Within rev-vdW-DF2//r2SCAN+rVV10, the etch step (*O)ZrF3 + HF(g) → *OH + ZrF4(g) (HF breaking the last Zr-O back bond; once the site has reacted with 2 HF; Zr in place of the reacting Si atom; the site also has a dative bond to *OH) on α-cristobalite SiO2(101) with 4.9 single silanols per nm² (1.63 nm² cell) (remark: not checked against measurements) is found to have an adsorption energy before reaction (negative if bound) of -0.55 eV, a reaction energy (from the separated reactants to the separated products) of 0.69 eV, a reaction energy (from the separated reactants to the separated products, at the best site found) of 0.58 eV, a reaction energy (from the separated reactants to the adsorbed products, before desorption) of -0.73 eV and a desorption energy of the gaseous product of 1.42 eV.